optB86b-vdW on r2SCAN geometries gives vacancy-assisted copper migration in Ru2Al3 (I4/mmm, #139) (at an Al lattice site with a paired Al vacancy, rich limits bounded by the pure elements or by spontaneously forming vacancies, no competing compounds included) (remark: the same calculation in r2SCAN missed its lab check; an upper bound; diffusion in real samples may be far faster) an activation energy of diffusion with equilibrium vacancies (Ru-rich) of 2.66 eV and an activation energy of diffusion with equilibrium vacancies (Al-rich) of 3.77 eV.

optB86b-vdW on r2SCAN geometries gives Ru migration by the vacancy mechanism in RuAl (Pm-3m) (self-diffusion, rich limits set by the pure elements or spontaneous vacancies, ignoring other compounds) (remark: the same calculation in r2SCAN missed its lab check; diffusion in real samples may be far faster) an activation energy of diffusion with equilibrium vacancies (Ru-rich) of 3.81 eV and an activation energy of diffusion with equilibrium vacancies (Al-rich) of 2.55 eV.

RPBE on r2SCAN geometries predicts that Ti migration by the vacancy mechanism in NbAl3 (I4/mmm) (on Al's site, paired with a vacancy of Al, rich limits set by the pure elements or spontaneous vacancies, ignoring other compounds) (remark: the same calculation in r2SCAN missed its lab check; an upper bound; diffusion in real samples may be far faster) has an activation energy of diffusion with equilibrium vacancies (Nb-rich) of 2.54 eV and an activation energy of diffusion with equilibrium vacancies (Al-rich) of 3.09 eV.

PBEsol on r2SCAN geometries predicts that vacancy-assisted copper migration in RuSi (ruthenium monosilicide) (Pm-3m, #221) (at a Si lattice site with a paired Si vacancy, rich limits bounded by the pure elements or by spontaneously forming vacancies, no competing compounds included) (remark: the same calculation in r2SCAN missed its lab check; may not be converged with the cell's size; diffusion in real samples may be far faster) has an activation energy of diffusion with equilibrium vacancies (Ru-rich) of 2.54 eV and an activation energy of diffusion with equilibrium vacancies (Si-rich) of 3.46 eV.

RPBE on r2SCAN geometries gives Sb migration by the vacancy mechanism in Ta2N (P-31m) (on Ta's site, paired with a vacancy of Ta, rich limits set by the pure elements or spontaneous vacancies, ignoring other compounds) (remark: the same calculation in r2SCAN missed its lab check; diffusion in real samples may be far faster) an activation energy of diffusion with equilibrium vacancies (Ta-rich) of 4.96 eV and an activation energy of diffusion with equilibrium vacancies (N-rich) of 3.79 eV.

DFT (r2SCAN) gives vacancy-assisted gold migration in Zr (zirconium) (P63/mmc, #194) (occupying the Zr lattice site, associated with a missing Zr atom) (remark: this method missed its lab check on differences between solutes) an activation energy of diffusion with equilibrium vacancies of 3.06 eV and an activation energy of diffusion at a fixed vacancy concentration of 0.77 eV.

DFT (r2SCAN) predicts that Zn migration by the vacancy mechanism in Nb2N (P-31m) (on Nb's site, paired with a vacancy of Nb, rich limits set by the pure elements or spontaneous vacancies, ignoring other compounds) (remark: this method missed its lab check; diffusion in real samples may be far faster) has an activation energy of diffusion with equilibrium vacancies (Nb-rich) of 5.86 eV and an activation energy of diffusion with equilibrium vacancies (N-rich) of 4.28 eV.

optB86b-vdW on r2SCAN geometries predicts that Rh migration by the vacancy mechanism in NiSi (Pnma) (on Ni's site, paired with a vacancy of Ni, axes b < a < c, rich limits set by the pure elements or spontaneous vacancies, ignoring other compounds) (remark: the same calculation in r2SCAN missed its lab check; diffusion in real samples may be far faster) has an activation energy of diffusion with equilibrium vacancies (Ni-rich) of 4.36 eV and an activation energy of diffusion with equilibrium vacancies (Si-rich) of 3.38 eV.

PBEsol on r2SCAN geometries gives vacancy-assisted zinc migration in VN (vanadium nitride) (P-6m2, #187) (at a V lattice site with a paired V vacancy, rich limits bounded by the pure elements or by spontaneously forming vacancies, no competing compounds included) (remark: the same calculation in r2SCAN missed its lab check; a structure wasn't relaxed in its final electronic state; diffusion in real samples may be far faster) an activation energy of diffusion with equilibrium vacancies (V-rich) of 7.06 eV and an activation energy of diffusion with equilibrium vacancies (N-rich) of 4.31 eV.

PBEsol on r2SCAN geometries gives vacancy-assisted osmium migration in TiSi2 (titanium disilicide) (Fddd, #70) (Ti-substitutional, in a pair with V_Ti, axes chosen so that c > b > a, rich limits at Δμi = 0 or zero vacancy formation energy, whichever is reached first, without other compounds) (remark: the same calculation in r2SCAN missed its lab check; diffusion in real samples may be far faster) an activation energy of diffusion with equilibrium vacancies (Ti-rich) of 8.40 eV and an activation energy of diffusion with equilibrium vacancies (Si-rich) of 6.39 eV.

PBEsol on r2SCAN geometries gives vacancy-assisted zirconium migration in Ta2C (tantalum hemicarbide) (P-3m1, #164) (at a Ta lattice site with a paired Ta vacancy, rich limits bounded by the pure elements or by spontaneously forming vacancies, no competing compounds included) (remark: the same calculation in r2SCAN missed its lab check; diffusion in real samples may be far faster) an activation energy of diffusion with equilibrium vacancies (Ta-rich) of 8.82 eV and an activation energy of diffusion with equilibrium vacancies (C-rich) of 7.82 eV.

RPBE on r2SCAN geometries gives vacancy-assisted molybdenum migration in IrSi (iridium monosilicide) (Pnma, #62) (substitutional on the Ir site, paired with an Ir vacancy, b < a < c setting, chemical potentials limited by the elemental phases or spontaneous vacancy formation, competing compounds neglected) (remark: the same calculation in r2SCAN missed its lab check; an upper bound; diffusion in real samples may be far faster) an activation energy of diffusion with equilibrium vacancies (Ir-rich) of 4.11 eV and an activation energy of diffusion with equilibrium vacancies (Si-rich) of 2.78 eV.